First-principles data

rhombohedral Al2CdSc4Mg (R-3m, No. 166) | DFT-LDA (remark: without LO-TO splitting) | highest zone-center phonon 289 cm⁻¹
SeMoO6, nanosheet, constrained to the WMoO6 lattice | DFT (PBEsol) | density of states within about 0.2 eV of the Fermi level 0.270 states/eV per atom
RhCo2 (P-6m2), +2% uniaxial strain along [0001], other dimensions held | DFT (PBE) | magnetic moment 1.39 μB per atom
Sn4S7Se (R3m), -1.2% uniaxial strain along [11-20] | DFT (PBEsol) | energy relative to the unstrained cell 0.763 meV/atom | uniaxial stress, positive in tension -0.833 GPa
rhombohedral CuGaInO4 (R3m, No. 160) | DFT (PBE) | volume 12.0 Å³ per atom
HT-clinoenstatite MgSiO3 | DFT (PBE) | electron effective mass 0.43 electron masses
zinc-blende SiGe (F-43m), +1.5% biaxial strain in the (001) plane | DFT (PBE) (remark: doubtful: the result may have an error that comes from the set-up or the analysis) | electron effective mass 0.29 electron masses
trigonal GaYN2 (P3m1, No. 156) | LDA (VWN) | computed smallest direct gap 1.120 eV
tetragonal Al2Mo (P4/mmm, No. 123), ε_biax = -1.5% in the (001) plane | r2SCAN meta-GGA | computed band gap 0.00 eV; vs lab value: unstrained Al2Mo (phase not stated): band gap 0 eV (metallic, no gap)
monoclinic Co4GeSi3 (P2_1, No. 4) | SevenNet-l3i5 (machine-learned potential) (remark: without LO-TO splitting) | highest zone-center phonon 424 cm⁻¹
NiAs-type MnSb (P63/mmc) | optB88-vdW | density of states within about 0.2 eV of the Fermi level 0.731 states/eV per atom | mean Fermi velocity 3.890 10⁵ m/s | spin polarisation near the Fermi level -22.55 % | largest spin moment on one atom 3.117 μB; vs lab value: ordered moment 3.3 μB (NiAs type, powder, for Mn, 293 K, magnetic form factor extrapolated to zero scattering vector, neutron diffraction)
orthorhombic W3NbSe8 (Imm2, No. 44) | DFT-LDA (remark: doubtful: it includes the strain energy of another functional's geometry) | formation energy -0.62 eV per atom
hexagonal AgLa3SiS7 (P6_3, No. 173), -0.75% strain applied along the [0001] axis | DFT (PBEsol) | computed band gap 1.79 eV
trigonal AlGaN2 (P3m1, No. 156), ε_biax = -1% in the (11-20) plane | DFT (PBE) | energy relative to the unstrained cell 2.981 meV/atom | mean in-plane stress, positive in tension -3.827 GPa
trigonal GaCu2ScO4 (P-3m1, No. 164), ε_biax = -1.5% in the (0001) plane | MACE-MPA-0 (machine-learned potential) (remark: without LO-TO splitting) | highest zone-center phonon 684 cm⁻¹
orthorhombic SnTiPb2O6 (Amm2, No. 38) | DFT (PBEsol) (remark: doubtful) | hole mass (harmonic mean over directions) 0.616 m_e
orthorhombic InMnCu2F7 (Imma, No. 74) | PBE+U | largest spin moment on one atom 4.660 μB
trigonal TiCaO2Te (P3m1, No. 156) | MACE-MPA-0 (machine-learned potential) | elastic constant C44 48.00 GPa | Poisson's ratio (Hill average) 0.352 | longitudinal speed of sound in a polycrystal 4.750 km/s | transverse speed of sound in a polycrystal 2.268 km/s | elastic Debye temperature 297.6 K
cubic Ir4InLiO8 (F-43m, No. 216) | PET-MAD-S 1.6 (machine-learned potential) | volume 12.0 Å³ per atom
hexagonal In2Pt3 (P6_3/mmc, No. 194), -0.75% strain applied along the [0001] axis | DFT (PBEsol) | energy relative to the unstrained cell 0.674 meV/atom | uniaxial stress, positive in tension -1.541 GPa
trigonal Sn8Cu5Au3 (P-3m1, No. 164) | PW91 | density of states within about 0.4 eV of the Fermi level 0.348 states/eV per atom
zinc-blende GaAs (F-43m, No. 216), +3% biaxial strain in (001), no Poisson relaxation | PBE+D3(BJ) | lowest optical phonon at the zone centre (negative if imaginary) 257.6 cm⁻¹
orthorhombic SnIn3Cu2Au2 (Pmm2, No. 25), ε_biax = +1% in the (010) plane | DFT (PBE) | volume 20.5 Å³ per atom
GdCoAgB2 (I-4m2), at 8 GPa | DFT (PBEsol) | volume 12.0 Å³ per atom